Computed values

We ran r2SCAN meta-GGA on hexagonal Cu6GaZn in P-6m2 and found that its incompressibility is 150 GPa. We ran HSE06 hybrid DFT on monoclinic Ca3N6NpPu2 in C2/m and found that its computed band gap is 1.0 eV. When ScRuPdAl in P4mm is calculated with r2SCAN meta-GGA, the mean atomic volume is 15 Å³/atom. When monoclinic CuLa2O12Se4 in P21/c is calculated with r2SCAN meta-GGA, the elastic modulus c46 is -11.4 GPa. When monoclinic S4TiTl4 in P21/c is calculated with r²SCAN+rVV10, the hull distance is 0.0 meV/atom, the cohesive energy is 3.79 eV per atom, the mass per unit volume is 6.59 g cm⁻³ and the ΔHf (incl. SOC) is -0.770 eV per atom. We ran r2SCAN meta-GGA on CaMg2NpO6 in R3 and found that its effective mass of electrons in the (001) plane is 24 m₀. When RbZn4As2P in P4/mmm is calculated with r2SCAN meta-GGA, the Zn–As nearest-neighbor distance is 2.48 angstrom, the Zn–P nearest-neighbor distance is 2.58 angstrom and the Rb–As nearest-neighbor distance is 3.64 angstrom. We ran r2SCAN meta-GGA on monoclinic CNi2Si2Y2 in C2/m and found that its average net Bader charge per Y atom is 1.71 e, its average net Bader charge per Ni atom is -0.40 e, its average net Bader charge per Si atom is -0.59 e and its average net Bader charge per C atom is -1.44 e.